DFT results

* F3Ge3O4P (No. 146), (11-20) surface plane, outermost layer F, subsurface Ge, from the bulk band edges: hybrid DFT (HSE06) electron affinity 2.4 eV
* AuHf (No. 129), (101) surface plane, outermost layer a half-occupied layer of Hf, subsurface Hf: DFT (r2SCAN) work function 3.6 eV
* hexagonal La2O3, O vacancy: DFT (r2SCAN) transition level above valence band (+2/+1) 2.99 eV, transition level above valence band (+1/0) 3.49 eV, transition level above valence band (0/-2) 4.17 eV
* TiTaC2 (R-3m), neutral Ti vacancy, Ti-rich: DFT (r2SCAN) unrelaxed formation energy 6.90 eV, change of net moment 0.0 μB
* O15Rh5Sr6 (No. 155): DFT (r2SCAN) formation energy -2.0 eV/atom
* ScHfN2 (P4/mmm), (001) surface, ending in HfN over ScN: DFT (r2SCAN) work function 1.9 eV
* In4Pd2Y5 (No. 55), isolated Si impurity: DFT (r2SCAN) (remark: it replaces In; with a chemical potential of -1.03 eV for the replaced atom) heat of solution from its element -0.73 eV
* anatase O2Ti, V_O-mediated N_O diffusion, singly positive: DFT (r2SCAN) (remark: The lowest form's or the saddle's largest moves, in the smaller cell and then in HSE06, add up to over 0.8 Å, so HSE06's value is less sure) migration barrier (along [0 1 0]) 1.70 eV, top of the highest hop in which the guest moves 0.51 eV, upper bound on the migration barrier (in all three dimensions) 2.53 eV
* Cu3NbS3Se (No. 160), (11-20) surface plane, outermost layer a half-occupied layer of Cu2S2, subsurface CuNbSeS: DFT (r2SCAN) empty surface states below conduction bottom 0.21 eV, tensile surface stress averaged over directions 0.1 N/m
* CdCu2S3SeSn (No. 8), (010) surface plane, outermost layer a half-occupied layer of CuS, subsurface CuS, from the bulk band edges: DFT (r2SCAN) ionization energy 5.6 eV
* Sr3B2S6 (C2/c), La on Sr's site, site 8f at 0.16 0.49 0.59: r2SCAN with HSE06 band edges (remark: further charges may be stable) unpaired electrons (charge +1) 0.00, unpaired electrons (charge 0) 1
* β-BiKSe2, (0001) surface plane, outermost layer a half-occupied layer of K, subsurface Se, from the bulk band edges: hybrid DFT (HSE06) ionization energy 2.4 eV
* Ba3S7Ti2 (No. 139), (001) surface plane, outermost layer S, subsurface Ba: DFT (r2SCAN) outer atoms move out from slab middle (S) 0.02 Å
* CdSe (P63mc), (10-10) surface, ending in half a plane of Cd2Se2 over CdSe, from the bulk band edges: r2SCAN+rVV10 electron affinity 5.0 eV; vs experimental value: CdSe (wurtzite, P63mc): electron affinity = 4.95 eV (300 K)
* FOY (No. 14), O vacancy, under the most favorable growth conditions for the defect: r2SCAN with HSE06 band edges (remark: further charges may be stable) formation energy with Fermi level at valence band top (charge +2) -7.08 eV, formation energy with Fermi level at valence band top (charge +1) -3.76 eV, formation energy with Fermi level at valence band top (charge 0) 0.65 eV, formation energy with Fermi level at valence band top (charge -1) 6.74 eV, formation energy with Fermi level at valence band top (charge -2) 13.04 eV
* As3SbTe6 (No. 11): r2SCAN+rVV10 volume 31 Å³/atom